r2SCAN predicts that an In atom (bonded to 4 O; to 5 O without the defect; 2.98 Å from the defect) at an O vacancy (charge +2; the missing O was bonded to 3 In; nearest metals In at 2.3 Å, In at 2.4 Å, In at 3.0 Å, Ga at 3.5 Å and In at 3.6 Å) in low-density a-InGaZnO₄ model with ρ = 5.53 g·cm⁻³ (remark: not checked against measurements; a learned potential made the glass; includes a lasting rearrangement of the glass; without the cell's charged background, about 0.2 eV higher per unit of positive charge; with the core hole its sign may differ) has an initial-state indium 1s core-electron binding energy minus its mean value in the film without defects of 0.69 eV and an initial-state In 1s core-level binding energy shift relative to the same atom in the defect-free structure of 0.51 eV.